[rev-vdW-DF2] clean Mo(110), band of the antisymmetric Mo-N stretch of NH bonded to two Mo and N (mixed with the skeletal bend at NH bonded to two Mo and N; Mo-N stretch of NH2 bonded to Mo and N; one mode per cell) at the reacting site after the step N2H4 → NHNH2* + H* (N2H4 dissociates at a bond to H), cell covering 1.1 square nanometres (remark: not checked against measurements; the product may have lower forms): infrared intensity (per cell, field normal to the surface) = 0.1 km/mol
[DFT (PBEsol)] α-cristobalite SiO2(101) with 4.9 single silanols per nm², band of the Si-O stretch of O bonded to Al and Si (mixed with the Al-O stretch of O bonded to Al and Si; one mode per cell) at the reacting site after the step O-SiMe3* + AlMe3 → O-AlMe2* + SiMe4 (earlier: SiMe3(NMe2) binds at O-H and loses NMe2 as HNMe2), 1.6 nm² cell (remark: not checked against measurements; the product may have lower forms; rough, from few k-points): infrared intensity (per cell, summed over both in-plane directions) = 210 km/mol
[DFT (PBEsol)] Si(110) surface with all other sites capped by H, band of the Ge-Si stretch of SiH2 bonded to Cl and Ge (one mode per cell) at the reacting site before the step SiH2Cl* → SiH* + HCl(g) (at two bonded surface atoms (Ge-SiH2Cl and Ge-H)), cell covering 1.3 square nanometres (remark: not checked against measurements; less sure, as it couples to atoms that were held): infrared intensity (per cell, field normal to the surface) = 0.1 km/mol
[DFT (PBEsol)] clean Al(111), band of the bend of CH bonded to Al and two C (mixed with the bend of CH bonded to two C; one mode per cell) at the reacting site after the step RuCp2 → Ru(C5H5)* + C5H5*, cell covering 1.1 square nanometres (remark: not checked against measurements; the product may have lower forms): infrared intensity (per cell, field normal to the surface) = 0.0 km/mol
[rev-vdW-DF2] TiN(111) terminated by a full monolayer of NH on the next-layer N sites, band of the N-H stretch of hydrogen-bonded NH bonded to three Ti (2 modes per cell) at the reacting site after the step N-H* + MoO2Cl2 → N-MoO2Cl* + HCl, cell covering 0.9 square nanometres (remark: not checked against measurements; an idealized termination; the product may have lower forms): infrared intensity (per cell, field normal to the surface) = 8.6 km/mol
[rev-vdW-DF2] clean W(110), band of the symmetric N-C stretch of CH3 bonded to N (one mode per cell) at the reacting site after the step SiMe3(NMe2) → SiMe3* + NMe2*, cell covering 1.1 square nanometres (remark: not checked against measurements; the product may have lower forms): infrared intensity (per cell, field normal to the surface) = 5.6 km/mol
[r²SCAN+rVV10] SH/H-terminated Ge(100)-(2×1) (one of each per dimer, all SH on the same side of the dimer row), band of the S-H stretch of weakly hydrogen-bonded SH bonded to Ge (2 modes per cell) at the reacting site before the step S-H* + MoO2Cl2 → S-MoO2Cl* + HCl, cell covering 1.3 square nanometres (remark: not checked against measurements): infrared intensity (per cell, field normal to the surface) = 0.3 km/mol
[rev-vdW-DF2] NH2/NH-terminated β-Si3N4(0001) (6.0 NH2 nm⁻², 6.0 NH nm⁻²), band of the antisymmetric C-H stretch of CH3 bonded to C (2 modes per cell) at the reacting site after the step N-H* + Si(nPr)(OMe)3 → N-Si(nPr)(OMe)2* + MeOH, cell covering 1.5 square nanometres (remark: not checked against measurements; the product may have lower forms): infrared intensity (per cell, field normal to the surface) = 35 km/mol
[r²SCAN+rVV10] bare Ru(0001), band of the symmetric Ru-C stretch of CH3 bonded to three Ru (one mode per cell) at the reacting site before the step Me* → CH2* + H* (earlier: Me is adsorbed alone), 1.0 nm² cell (remark: not checked against measurements): infrared intensity (per cell, field normal to the surface) = 0.2 km/mol
[r²SCAN+rVV10] hydroxylated m-ZrO2(-111) with 4.5 bridging OH/nm², band of the bend of OH bonded to Hf and Zr (mixed with the Hf-O stretch of OH bonded to Hf and Zr; the lower in wavenumber of 2 such; one mode per cell) at the reacting site after the step O-H* + HfCl4 → O-HfCl3* + HCl, cell covering 1.3 square nanometres (remark: not checked against measurements; the product may have lower forms): infrared intensity (per cell, field normal to the surface) = 6.2 km/mol
[rev-vdW-DF2] clean Rh(111), band of the in-plane vibration of H bonded to three Rh (8 modes per cell) at the reacting site after the step SiH3* → SiH2* + H* (earlier: SiH4 dissociates at its bond to H), cell covering 1.0 square nanometres (remark: not checked against measurements; two H had left the Si atom beforehand, which the equation doesn't show; the product may have lower forms): infrared intensity (per cell, field normal to the surface) = 0.5 km/mol
[r²SCAN+rVV10] bare Ir(111), band of the antisymmetric deformation of CH3 bonded to C (mixed with the bend of CH bonded to two C and Ru; 2 modes per cell) at the reacting site after the step Ru(EtCp)2 → C14H17Ru* + H* (Ru(EtCp)2 dissociates at a C-H bond of an ethyl's CH3), 1.0 nm² cell (remark: not checked against measurements; the product may have lower forms): infrared intensity (per cell, field normal to the surface) = 0.6 km/mol
[DFT (PBEsol)] AlN(10-10) surface with each top-layer Al capped by one OH and each top-layer N by one H, band of the torsion of CH3 bonded to N (mixed with the skeletal bend at Hf bonded to three N and two O; 3 modes per cell) at the reacting site after the step O-H* + Hf(NMe2)4 → O-Hf(NMe2)3* + HNMe2, cell covering 0.9 square nanometres (remark: not checked against measurements; the product may have lower forms; less sure, as it couples to atoms that were held; rough, from few k-points): infrared intensity (per cell, summed over both in-plane directions) = 85 km/mol
[r²SCAN+rVV10] InGaZnO4 (amorphous, surface OH: 6.9 nm⁻²), band of the Si-O stretch of O bonded to Ga and Si (one mode per cell) at the reacting site after the step O-SiH2(NEt2)* + H2O → O-SiH2(OH)* + HNEt2 (earlier: SiH2(NEt2)2 binds at O-H and loses NEt2 as HNEt2), cell covering 1.2 square nanometres (remark: not checked against measurements; one small patch, and a learned potential made the glass; the product may have lower forms): infrared intensity (per cell, field normal to the surface) = 4.7 km/mol
[r²SCAN+rVV10] hydroxylated m-HfO2(001) with 7.6 bridging OH/nm², band of the Hf-O stretch of O bonded to Hf and Mo (mixed with the antisymmetric Hf-O stretch of OH bonded to two Hf; one mode per cell) at the reacting site after the step O-H* + MoO2Cl2 → O-MoO2Cl* + HCl, cell covering 1.1 square nanometres (remark: not checked against measurements; the product may have lower forms; less sure, as it couples to atoms that were held): infrared intensity (per cell, field normal to the surface) = 2.4 km/mol
[DFT (PBEsol)] hydroxylated α-Al2O3(1-102) surface with 4.1 terminal and 4.1 bridging OH groups per nm², band of the O-H stretch of hydrogen-bonded OH bonded to three Al (the higher in wavenumber of 2 such; one mode per cell) at the reacting site after the step O-H* + HfCl4 → O-HfCl3* + HCl, cell covering 1.2 square nanometres (remark: not checked against measurements; the product may have lower forms; rough, from few k-points): infrared intensity (per cell, summed over both in-plane directions) = 1900 km/mol